A defect pair of Al at the Ga position and Zn at the Ga position in wurtzite gallium(III) nitride in #186 (charge 0, spin 1/2, about C1 symmetry, nucleus: Ga with 4 N at 1.95 Å, 5.04 Å from the atom with the most spin) was studied in r2SCAN on HSE06 geometries (remark: the isotropic part lacks core polarization; in a test radical the isotropic part was over 25% off the all-electron value), where its isotropic ⁶⁹Ga hyperfine coupling a equals -21.0 MHz and its axial ⁶⁹Ga hyperfine coupling b (A∥ = a + 2b) equals 2.94 MHz.

A defect pair of Cl at the O position and Li at the Ga position in monoclinic gallium(III) oxide (charge 0, spin 1/2, on the Ga site with 4 O at a mean 1.84 Å and the O site with 3 Ga at a mean 1.91 Å, about C1 symmetry, nucleus: Ga with 4 O at 1.82 to 1.89 Å, 1.89 Å from the atom with the most spin) was studied in DD-PBE0 on HSE06 geometries (remark: the isotropic part lacks core polarization), where its isotropic ⁶⁹Ga hyperfine coupling a equals -76.5 MHz and its axial ⁶⁹Ga hyperfine coupling b (A∥ = a + 2b) equals 1.39 MHz.

Within DD-PBE0 on HSE06 geometries, Co on Ga's site in zinc-blende GaAs in F-43m (charge -1, spin 3/2, about Td symmetry, nucleus: Ga with 4 As at 2.45 to 2.46 Å, 8.01 Å from the atom with the most spin, mean of 12 alike) (remark: the isotropic part lacks core polarization) is found to have an isotropic ⁶⁹Ga hyperfine coupling a of 3.91 MHz and an axial ⁶⁹Ga hyperfine coupling b (A∥ = a + 2b) of 0.24 MHz.

Within DD-PBE0 on HSE06 geometries, a defect pair of Ga at the Hf position and W at the Hf position in HfZrO<sub>4</sub> (HZO) in #7 (polar orthorhombic phase, Hf and Zr in alternate (001) planes, charge -1, spin 1, about C1 symmetry, nucleus: Ga with 5 O at 1.94 to 2.09 Å, part of the defect, 3.65 Å from the atom with the most spin) (remark: the isotropic part lacks core polarization) is found to have an isotropic ⁶⁹Ga hyperfine coupling a of 36.5 MHz and an axial ⁶⁹Ga hyperfine coupling b (A∥ = a + 2b) of 1.04 MHz.

Within HSE06, a defect pair of substitutional Au and substitutional Ga in c-silicon (charge -1, spin 1/2, about Cs symmetry, nucleus: Ga with 3 Si at 2.39 Å and 1 Au at 2.65 Å, part of the defect, 3.89 Å from the atom with the most spin) (remark: the isotropic part lacks core polarization) is found to have an isotropic ⁶⁹Ga hyperfine coupling a of -23.9 MHz and an axial ⁶⁹Ga hyperfine coupling b (A∥ = a + 2b) of -3.11 MHz.

A defect pair of Ga at the Al position and Y at the Al position in sapphire (aluminum oxide) (charge +1, spin 1/2, about C1 symmetry, nucleus: Ga with 5 O at 1.84 to 2.10 Å, part of the defect, 2.44 Å from the atom with the most spin) was studied in HSE06 (remark: the isotropic part lacks core polarization), where its isotropic ⁶⁹Ga hyperfine coupling a equals -45.8 MHz and its axial ⁶⁹Ga hyperfine coupling b (A∥ = a + 2b) equals 1.05 MHz.

Within PBEsol on HSE06 geometries, a defect pair of Ga at the Si position and P at the Si position in alpha-quartz silicon dioxide (charge +1, spin 1/2, about C1 symmetry, nucleus: Ga with 4 O at 1.75 to 1.92 Å, part of the defect, 1.92 Å from the atom with the most spin) (remark: HSE06, which gave the structure, may spread the hole too far; the isotropic part lacks core polarization) is found to have an isotropic ⁶⁹Ga hyperfine coupling a of -70.6 MHz and an axial ⁶⁹Ga hyperfine coupling b (A∥ = a + 2b) of 2.17 MHz.

O on P's site next to Te on P's site in zinc-blende GaP in F-43m (charge +1, spin 1/2, about C1 symmetry, nucleus: Ga with 1 O at 1.95 Å, 2 P at 2.34 to 2.37 Å and 1 Te at 2.67 Å, 3.76 Å from the atom with the most spin) was studied in HSE06 (remark: this charge is never the stable one; the isotropic part lacks core polarization), where its isotropic ⁶⁹Ga hyperfine coupling a equals 103 MHz and its axial ⁶⁹Ga hyperfine coupling b (A∥ = a + 2b) equals 4.74 MHz.